First-principles data

Crystal & Symmetry & Case & Functional & Remark & Result \\
\hline
TaPO$_{5}$ & P4/nmm & at the lattice parameters of TaSbO$_{5}$ & r2SCAN+D3(BJ) & without LO-TO splitting & highest zone-center phonon frequency 999 cm-1 \\
Ba-Zr-Ag compound BaZrAg & P4/nmm & - & r2SCAN+SOC & - & formation energy 0.13 eV/atom \\